DFT results

With HISS, we obtain for Pb substituting for Zr in Hf3Zr2CN4 [C2/m] (1 in 6) a density of states within about 0.4 eV of the Fermi level of 0.206 states/eV per atom.
With r2SCAN, we obtain for the point defect In(Ge) in Mn₃Ge [P6₃/mmc] (16.7% In) (remark: doubtful: the cell isn't fully relaxed) a density of states within about 0.4 eV of the Fermi level of 0.702 states/eV per atom, a spin polarisation near the Fermi level of -31.77 %, a net spin moment of the cell of 60.72 μB and a largest spin moment on one atom of 3.518 μB.
Calculations on Fe substituting for Ta (next to 5 Se and 1 Te) in Ta2W2Se7Te [Pm] (1 in 4) with rVV10 yield a density of states within about 0.4 eV of the Fermi level of 0.405 states/eV per atom, a spin polarisation near the Fermi level of 11.27 % and a largest spin moment on one atom of 0.705 μB.
With r2SCAN-L, we obtain for the point defect Pb(In) in Ni₃AuInBi [P3m1] (1 in 6) a density of states within about 0.4 eV of the Fermi level of 0.557 states/eV per atom.
In the lab, SrRuO3 (perovskite, Pnma) shows an ordered moment of 1.4 μB (for Ru, neutron diffraction). With PBEsol, we obtain for SRO [P6₃/mmc] a density of states within about 0.4 eV of the Fermi level of 0.532 states/eV per atom, a spin polarisation near the Fermi level of 2.12 % and a largest spin moment on one atom of 0.323 μB.
Calculations on the point defect Cd(Ca) in Ca₆YSe₈ [I4/mmm] (1 in 12) with HSE06 yield a density of states within about 0.4 eV of the Fermi level of 0.375 states/eV per atom.
Calculations on P substituting for N (next to 1 Nb and 5 Ti) in Ti4Nb3C3N4 [I4mm] (25% P) with r2SCAN (remark: doubtful: the average over energy may be far from the value at the Fermi level itself, and can even change the other way) yield a density of states within about 0.4 eV of the Fermi level of 0.400 states/eV per atom.
With optB88-vdW, we obtain for Ba₅V₅O₁₄ [P-3m1] a density of states within about 0.4 eV of the Fermi level of 0.398 states/eV per atom, a spin polarisation near the Fermi level of 42.11 % and a largest spin moment on one atom of 1.759 μB.
Calculations on Ta substituting for Ca in Ca2RhAl3 [R-3m] (1 in 8) with HSE06 yield a density of states within about 0.4 eV of the Fermi level of 0.423 states/eV per atom.
Calculations on the point defect Pb(Sn) in LaAg₂Sn [P6₃/mmc] (1 in 8) with r2SCAN+SOC yield a density of states within about 0.4 eV of the Fermi level of 0.578 states/eV per atom.
Calculations on the point defect V(W)⁰ in ordered W₀.₅Mo₂.₅Al [P-4m2] (32-atom cell) with PBEsol yield a density of states within about 0.4 eV of the Fermi level of 0.543 states/eV per atom.
With r2SCAN, we obtain for the point defect V(P)⁰ (5-fold site) in Ca₂Pt₂Pd₂P₃ [I-4m2] (36-atom cell) a density of states within about 0.4 eV of the Fermi level of 0.386 states/eV per atom.
Calculations on vanadium incorporated on the cobalt sublattice in dicobalt boride [I4/mcm] (25% V) with HSE06 yield a density of states within about 0.4 eV of the Fermi level of 0.291 states/eV per atom, a spin polarisation near the Fermi level of 11.72 %, a net spin moment of the cell of 4.947 μB and a largest spin moment on one atom of 1.777 μB.
Calculations on the point defect V(Ni)⁰ (site 1 of 4) in Hf₂Ni₉Sn [P4/mmm] (48-atom cell) with BEEF-vdW yield a density of states within about 0.4 eV of the Fermi level of 0.346 states/eV per atom.
With HSE06, we obtain for Hg substituting for Al (next to 6 Al and 6 Nb) in HfNb7Al2C6 [P3m1] (12.5% Hg) a density of states within about 0.4 eV of the Fermi level of 0.171 states/eV per atom.
With PBEsol, we obtain for Zr₇As₄ [P-1] a density of states within about 0.4 eV of the Fermi level of 0.705 states/eV per atom.